crystal, symmetry, case, theory, remark, result
AuCuSn2, P-3m1, -, PET-OMAD-S (machine-learned potential), -, elastic constant C44 36.56 GPa
CaMnSi, P4/nmm, -, GGA-PBE, -, formation energy per atom -0.37 eV atom⁻¹
W2MoS4Se2, Cm, "2D slab, 2 layers", r2SCAN+rVV10, -, computed VBM–CBM gap 1.21 eV
In3GaSe4, Pm, "2D slab, 1 layer", PBE+D3, doubtful: it includes the strain energy of another functional's geometry, formation energy per atom -0.47 eV atom⁻¹
MgHfTiO5, Amm2, -, r²SCAN, -, ρ 5.602 g/cm³; mean distance to the closest neighbouring atom 1.953 Å; lattice constant a 10.17 Å; b-axis length 3.859 Å; c-axis lattice parameter 9.989 Å; average bond length from Hf to its 6 closest atoms 2.066 Å
K2Te, Fm-3m, "(111) face, 19.0 Å film", GGA-PBE, -, E_surf 0.14 J/m^2
Fe2PCl, P4mm, "2D slab, 4 layers", rev-vdW-DF2, -, mean distance to the closest neighbouring atom 2.317 Å; distance between the outermost atomic planes 20.32 Å; average spacing between adjacent layers 5.702 Å
Pd2GeSi, Pmn21, "(100) surface, 3.5 Å film", GGA-PBE, -, electron work function 4.72 eV
NiTi2, Fm-3m, "Ni-site Pt (PtNi), 1 in 8", GGA-PBEsol, -, lattice constant a 5.805 Å; avg. dopant–NN distance (8 neighbors) 2.600 Å; volume change per atom 1.925 %
lithium niobate-type ZnGeO3, -, "(11-20) face, 7.6 Å film", GGA-PBE, -, E_surf 0.86 J/m^2
ZrVC2, P4/mmm, "(110) face, 8.9 Å film", GGA-PBEsol, -, density of states N(E) averaged over approximately EF ± 0.2 eV 0.364 states/eV per atom
W2Se3S, Cm, "2D slab, 1 layer", r2SCAN+D3(BJ), doubtful, conduction band minimum below the vacuum level 3.85 eV